1. AgInSe2 (silver indium selenide) (P4_2/m), -0.5% axial strain in the [100] direction: DFT (PBEsol) total energy per atom referenced to zero strain 0.033 meV/atom, uniaxial stress σ (positive in tension) -0.042 GPa
2. In2Al4P5Sb (P3m1), +1.5% biaxial (10-10) strain at constant perpendicular cell length: DFT (PBEsol) total energy per atom referenced to zero strain 5.232 meV/atom, half-trace of the in-plane stress tensor (compression negative) 2.468 GPa
3. Ca2Ta2O7 (Fd-3m), +0.5% uniaxial strain along [110]: PET-OMAD-S (machine-learned potential) total energy per atom referenced to zero strain 0.241 meV/atom, uniaxial stress σ (positive in tension) 1.214 GPa
4. NaAu3ZrTe4 (P-42m), -3.6% biaxial (100) strain at constant perpendicular cell length: PET-MAD-S 1.6 (machine-learned potential) total energy per atom referenced to zero strain 25.91 meV/atom, half-trace of the in-plane stress tensor (compression negative) -3.816 GPa
5. chalcopyrite copper aluminum disulfide, -1% isotropic strain within the (110) plane: MACE-MPA-0 (machine-learned potential) total energy per atom referenced to zero strain 1.655 meV/atom, half-trace of the in-plane stress tensor (compression negative) -1.413 GPa
6. YTaO4 (yttrium tantalate) (Cmc2_1), under uniaxial strain of +3% in the [001] direction, other dimensions fixed: DFT (PBEsol) total energy per atom referenced to zero strain 7.720 meV/atom, uniaxial stress σ (positive in tension) 6.569 GPa
7. chalcopyrite zinc silicon phosphide (I-42d), -0.8% isotropic strain within the (110) plane: PET-OMat-S (machine-learned potential) total energy per atom referenced to zero strain 1.380 meV/atom, half-trace of the in-plane stress tensor (compression negative) -1.475 GPa
8. Ruddlesden–Popper Sr3Ti2O7 (I4/mmm), +1.5% isotropic strain within the (100) plane: DFT (PBEsol) total energy per atom referenced to zero strain 5.185 meV/atom, half-trace of the in-plane stress tensor (compression negative) 4.457 GPa
9. MnCo2InN (P4/mmm), -1.6% uniaxial strain along [001]: DFT (PBEsol) total energy per atom referenced to zero strain 1.208 meV/atom, uniaxial stress σ (positive in tension) -1.400 GPa
10. Yb2AgAuIn4 (Amm2), -1.5% axial strain in the [010] direction: r2SCAN meta-GGA total energy per atom referenced to zero strain 1.114 meV/atom, uniaxial stress σ (positive in tension) -0.936 GPa
11. BaCaTi2O6 (Pmm2), -2.4% biaxial strain in the (100) plane: MACE-MPA-0 (machine-learned potential) total energy per atom referenced to zero strain 9.388 meV/atom, half-trace of the in-plane stress tensor (compression negative) -5.439 GPa
12. Pb6SSeTe4 (Cm), -1% isotropic strain within the (100) plane: r2SCAN+rVV10 total energy per atom referenced to zero strain 2.389 meV/atom, half-trace of the in-plane stress tensor (compression negative) -1.267 GPa
13. ZrSe3, sheet, +1.2% biaxial strain in its plane: DFT (PBEsol) total energy per atom referenced to zero strain 2.437 meV/atom, mean normal membrane stress (tension positive) 1.338 N/m
14. HT-TiPtGe (Pnma), [001], [100] shear strain component = +1.5%: r2SCAN meta-GGA total energy per atom referenced to zero strain 0.976 meV/atom, shearing stress (τ) 1.339 GPa
15. VCoSi (Pnma), +1.8% shear strain between [100] and [010]: SevenNet-l3i5 (machine-learned potential) total energy per atom referenced to zero strain 1.251 meV/atom, shearing stress (τ) 1.843 GPa
16. Cu2ZnSiSe4 (Pmn21), +1% biaxial strain in the (010) plane: DFT (PBEsol) total energy per atom referenced to zero strain 1.633 meV/atom, half-trace of the in-plane stress tensor (compression negative) 1.258 GPa